Calculations on F (interstitial) at the TiSi2(001)∥TiN(111) coincidence interface (Strukturbericht C54 TiSi2, N-terminated TiN) (solute coverage of one atom per 1.38 nm², surface unit cells matched 7:19, relative rotation 4.2°, -3.1% and -3.6% strain on TiN, a < b < c setting) with PBEsol (remark: not checked against measurements; an idealized interface, with no sites tried inside the TiN) yield a segregation energy from an interstitial site in bulk TiSi2 (negative if bound) (most stable site) of -2.73 eV.